CrB-type YSi, (101) single crystal, in-plane transport perpendicular to [10-1], fully diffuse surface scattering (p = 0) / r²SCAN + a Boltzmann size-effect model (remark: not checked against measurements; its bulk resistivity comes from a calculation that missed its lab check) / film resistivity ρ at t = 5 nm, T = 295 K 86.9 micro-ohm cm / film resistivity ρ at t = 10 nm, T = 295 K 61.3 micro-ohm cm / film resistivity ρ at t = 20 nm, T = 295 K 48.7 micro-ohm cm
Cu2O(100) with a bridging OH density of 5.6 nm⁻², as a model of the native oxide on Cu, reaction O-H* + HfCl4 → O-HfCl3* + HCl at a full inhibitor layer of butanethiol (bound by BuSH + OH* → C4H9S* + H2O; 5.6 per nm²), less one molecule per cell,, surface cell area 1.43 nm² / r²SCAN+rVV10 / Bader charge on the reacting O atom in the transition state -1.24 e / Bader charge on the reacting H atom in the transition state 0.35 e / Bader charge on the reacting Hf atom in the transition state 2.45 e / Bader charge on the reacting Cl atom in the transition state -0.40 e
Al-Sc compound Al3Sc (Pm-3m, No. 221), free-standing (110) nanofilm (thickness 1.3 nm), conduction along [1-10] at 300 K, 9 layers of atoms, each face ending in aluminum / RPBE on rescaled r²SCAN geometries (remark: not checked against measurements) / ballistic Landauer conductance per width 7.37 G₀/nm / ballistic conductance per unit cross-sectional area 0.434 ×10¹⁵ S/m² / ballistic G/A as a fraction of the bulk value 0.773 / conductivity normalised by its bulk value at the same constant τ 0.450
Ru (P6_3/mmc, No. 194), migration of a substitutional Sb impurity atom into a neighboring V_Ru, jump distance 2.7 Å, fractional displacement (1, 1, 0) / RPBE (remark: not checked against measurements) / migration energy E_m 0.81 eV
bare α-Al2O3(0001), ordered monolayer of the alcohol C10H5F17O (R-OH → RO* + H*, R = 1H,1H,2H,2H-perfluorodecyl, H* on a surface anion), 2.04 molecules per nm², 2 per cell / rev-vdW-DF2 (remark: this kind of calculation missed its lab check; such changes were mostly too negative; a surface atom has sunk, which raises the work function, and another form may be as low) / work function change upon coating (vacuum level shift, no band bending) 0.21 eV
amorphous In-Ga-Zn-O (In:Ga:Zn = 1:3:2), Zn atom (neighbours O at 1.94, 1.97, 1.98 and 2.07 Å; nearest metal Ga at 2.94 Å; 4.92 Å from the defect) at an O vacancy (charge +1; the missing O was bonded to 1 In and 2 Ga; nearest metals Ga at 1.8 Å, Ga at 1.8 Å, In at 2.5 Å, Ga at 3.0 Å and Zn at 3.2 Å) / LAK on r²SCAN geometries (remark: a learned potential made the glass; this form is never the stable one in HSE06) / s-projected atomic spin population (PAW sphere) 0.003 electrons / p-orbital spin population in the atom's PAW sphere 0.003 electrons / local d spin magnetization in the PAW sphere 0.002 electrons
gas-phase silylation Rh(acac)(cod) + Si2H6 → Rh(SiH3)(cod) + SiH3OC(CH3)(CHC(CH3)(O)), acac: acetylacetonate, cod: 1,5-cyclooctadiene / ωB97X-D3(BJ) / reaction entropy ΔS_r (298 K, 1 bar) 42.5 J/(mol K) / ΔZPVE from reactants to products 0.0 kJ mol⁻¹
isolated system of one neutral xenon atom and one neutral lutetium atom, lowest state found, E(AB) − E(A) − E(B) / scalar-relativistic MP2 (remark: not checked against measurements; less sure, as one determinant describes the pair poorly) / pair interaction energy at an interatomic distance of 3 Å 0.591 eV / pair interaction energy at an interatomic distance of 3.25 Å 0.337 eV / pair interaction energy at an interatomic distance of 3.5 Å 0.184 eV / pair interaction energy at an interatomic distance of 3.75 Å 0.048 eV
Ti adatom on freestanding 1L b-Sb (buckled antimonene) / rev-vdW-DF2 (remark: not checked against measurements) / neutral-defect formation energy with μ_Ti from hcp Ti 1.56 eV
amorphous InGaZnO4 of low density (5.53 g/cm³), O atom (bonded to 1 In, 1 Ga and 1 Zn; 2.48 Å from the defect) at an O vacancy holding one H (charge -1; as H on metal; the missing O was bonded to 1 In, 1 Ga and 2 Zn; nearest metals Ga at 1.9 Å, Zn at 2.0 Å, In at 2.2 Å, Zn at 2.7 Å and Ga at 3.5 Å) / r²SCAN (remark: such values missed their lab check; a learned potential made the glass; it may ionize in a larger cell; metals trap two of the electrons, and in HSE06 such forms are almost never as stable as charge +1) / ¹⁷O quadrupolar coupling constant C_Q -3.96 MHz / EFG asymmetry parameter η 0.83
gas-phase ion-pair formation e⁻ + AlBr3(OMe2) → AlBr3⁻ + Me2O⁺ + e⁻ / PBE0-D3(BJ)//ωB97X-D3(BJ) (remark: not checked against measurements) / 0 K thermochemical threshold energy 9.26 eV
aqueous cleavage of the Hf-O bond of Hf(OH)3-OAl(OH)2(H2O) (a cluster model of doped or mixed HfO2) by H3PO4, pathway other than the lowest located, new ligand first coordinates at the metal center, 3 additional waters treated explicitly, 1 molar etchant / LC-ωPBE-D3(BJ)/SMD//B3LYP-D4 (remark: this method missed its lab check; the metal has fewer neighbors than in many solids, so may react far more easily than its film; the metal may hold too few waters; ωB97M-V's barriers on metals are below measured ones; forms with a further bridge, which can be much lower, were left out) / Gibbs free energy of activation ΔG‡ at 25 °C for the greatest climb from the reactants or any previously reached minimum 61.7 kJ mol⁻¹
tantalum phosphide TaP (I4_1md, No. 109), freestanding [100]-oriented nanowire, 0.98 nm in diameter,, periodic Ta8P8 cell of 16 atoms, current parallel to the wire, at 300 K / RPBE on rescaled r²SCAN geometries (remark: not checked against measurements) / ballistic conductance G_b 1.96 G₀ / ballistic conductance per unit cross-sectional area 0.197 ×10¹⁵ S/m² / ballistic G/A as a fraction of the bulk value 3.91 / conductivity normalised by its bulk value at the same constant τ 1.29 / majority-spin ballistic conductance fraction G_maj/(G_maj + G_min) 72 %
bare Cu(111), reaction Hf(NMe2)4 → Hf(NMe2)3* + NMe2* (Hf(NMe2)4 = tetrakis(dimethylamido)hafnium) at a full inhibitor layer of 3-hexyne (bound by hexyne → C6H9* + ½ H2; 2.7 per nm²), less one molecule per cell,, 1.48 nm² cell, gas at 10 Pa / transition-state theory on rev-vdW-DF2//r²SCAN+rVV10 (remark: not checked against measurements; an unconfirmed saddle; the inhibitors move aside, over an unknown barrier; the product can fall back, so it assumes a further step that takes 1 s; with estimated vibrations) / log10 of the net rate per site in s⁻¹ at 150 °C, for this reaction in the absence of competing ones -27.9 / log10 of the net rate per site in s⁻¹ at 250 °C, for this reaction in the absence of competing ones -26.1 / log10 of the net rate per site in s⁻¹ at 350 °C, for this reaction in the absence of competing ones -24.8
dissociation of adsorbed Ti(CH2)Cl3 into adsorbed TiCl3 and CH2 on the Al-terminated Al3Ti(110) surface / harmonic transition-state theory on RPBE//rev-vdW-DF2 / lg(k_fwd/s⁻¹) at 200 °C 6.7 / lg(k_fwd/s⁻¹) at 300 °C 7.9 / lg(k_fwd/s⁻¹) at 400 °C 8.7 / 300 °C reverse rate constant per site at unit coverages, log10(k/s⁻¹) 7.6
bare Mo(110), surface Mo atom (bonded to 10 Mo, and to In of the adsorbate; level with the adsorbate-free surface's top heavy atom; one of 3 alike) beside reacted InCl3 (split into In (on Mo) and 3 × Cl (on Mo)), coverage 0.89 per nm² / RPBE ΔSCF on r²SCAN+rVV10 geometries (remark: its lab check passed, but had no case like this; other products may be lower) / Mo 3d5/2 core-level binding energy relative to E_F (calibrated against one experimental peak) 227.57 eV / Mo 3d5/2 BE shift from the substrate signal -0.33 eV